First-principles data

- GaScY2N4 (11-20) surface (No. 160), 4.9 Å slab: DFT (PBEsol) specific surface energy 2.04 J/m²
- nickel germanide (11-20) surface (No. 166), 8.4 Å slab: SevenNet-0 (machine-learned potential) specific surface energy 0.65 J/m²
- AlGa2N3 (11-20) surface (No. 156), 4.7 Å slab: DFT (PBEsol) specific surface energy 2.18 J/m²
- CuLaSbO (100) surface (No. 129), 6.1 Å slab: DFT (r2SCAN) (remark: doubtful: it includes the strain energy of another functional's geometry) specific surface energy 0.72 J/m²